Simulation summary

[r2SCAN] Er2Hg3Ga (space group P3m1, No. 156): ΔEf = -0.5 eV atom⁻¹
[r²SCAN+rVV10] Li16Cu3Ag4AuSb8 (space group P-4m2, No. 115): ΔEf = -0.5 eV atom⁻¹
[r2SCAN] CuS (space group P4/nmm, No. 129): ΔEf = -0.1 eV atom⁻¹ [measured: CuS (covellite, P63/mmc): formation enthalpy -53.1 kJ/mol, or -0.275 eV/atom (298.15 K)]
[r²SCAN+rVV10] KGeNbO5 (space group Pna21, No. 33): ΔEf = -2.4 eV atom⁻¹
[r2SCAN] Cs2CuP (space group Cmcm, No. 63): ΔEf = -0.4 eV atom⁻¹
[r²SCAN+D4] HfS2 (space group P63/mmc): ΔEf = -1.6 eV atom⁻¹
[PBEsol] LaAl2Si2 (space group P-3m1, No. 164): ΔEf = -0.4 eV atom⁻¹
[r²SCAN+rVV10] FeOCl-type TiNBr: ΔEf = -1.6 eV atom⁻¹
[r2SCAN] InPS (space group P213, No. 198): ΔEf = -0.4 eV atom⁻¹
[r2SCAN] B1 MgS: ΔEf = -1.7 eV atom⁻¹ [measured: formation enthalpy -346 kJ/mol (rock salt)]
[r2SCAN] SrCaVMoO6 (space group P42): ΔEf = -2.8 eV atom⁻¹
[r2SCAN] AgHgZnInSeS3 (space group P1, No. 1): ΔEf = -0.6 eV atom⁻¹